Computed values

With r²SCAN+rVV10, we obtain for a surface O atom (bonded to Ir, and to Hf of the adsorbate; 0.8 Å above the adsorbate-free surface's top heavy atom) beside reacted HfI4 (split into HfI3 (on Ir and O) and I (on Ir)) on Ir(111), with a quarter layer of O in fcc hollows (2×2) (coverage 0.98 per nm²) (remark: other products may be lower) a bond length O-Ir of 2.03 Å and a bond length O-Hf (to the adsorbate) of 1.89 Å.